Calculated properties

L10 MnPd (P4/mmm)
functional: DFT-PBE
remark: not the ground state
net magnetization: 2.23 μ_B/atom